According to DFT (PBEsol), a neutral Ba vacancy (next to 9 O) in Ba2CrO3F [P4/nmm] (28-atom cell) has a total spin moment ms of the cell of 10 Bohr magnetons and a maximum atom-resolved spin moment of 2.220 Bohr magnetons.

At the r²SCAN+rVV10 level, a Zn-on-Pd substitution (Zn_{Pd}) in Cu₆PdPt [P4/mmm, #123] (1-in-4 replacement) shows a D(E) averaged from about 0.4 eV below to about 0.4 eV above EF of 0.326 states/eV per atom.

As measured, ZnSiO3 (orthorhombic, Pbca) has a formation enthalpy of -1232 kJ/mol. At the DFT (PBEsol) level, ZnSiO₃ [R3m, #160] shows a formation enthalpy of -2.0 eV per atom.

At the DFT-LDA level, the Na₂KP(110) surface [Fm3̄m, #225] (5.1 Å thick) shows an ionization potential (IP) of 1.9 eV.

At the DFT (PBEsol) level, the (11-20) surface of V2SiN2S2 [P-6m2] (6.0 Å film) shows an ionization potential (IP) of 5.5 eV.

At the hybrid DFT (HSE06) level, a neutral Sr vacancy in SrAuAs [P63/mmc] (24-atom cell, from the pure elements) (remark: doubtful: it includes the strain energy of another functional's geometry) shows a formation enthalpy of 3.6 eV.

At the SevenNet-l3i5 (machine-learned potential) level, the SnNi₂Hf₂(100) surface [P4₂/mnm, #136] (7.0 Å thick) shows an E_surf of 1.3 J/m2.

According to SevenNet-0 (machine-learned potential), Y₆N₅F [C2/m, #12] has a bulk elastic modulus of 146 GPa.

According to vdW-DF-C09, W3Ir [Pm-3n] has a D(E) averaged from about 0.4 eV below to about 0.4 eV above EF of 0.971 states/eV per atom.

At the SevenNet-0 (machine-learned potential) level, the FeZr₂Si₂(010) surface [C2/m, #12] (3.9 Å thick) shows an E_surf of 2.2 J/m2.

According to HISS, the PtCaP(112̄0) surface [P6̄m2, #187] (10.0 Å thick) has a calculated bandgap of 0.0 eV.

At the WC level, the Zn₂Pd₆B(111) surface [Fm3̄m, #225] (4.6 Å thick) (remark: doubtful) shows a D(E) averaged from about 0.2 eV below to about 0.2 eV above EF of 0.437 states/eV per atom.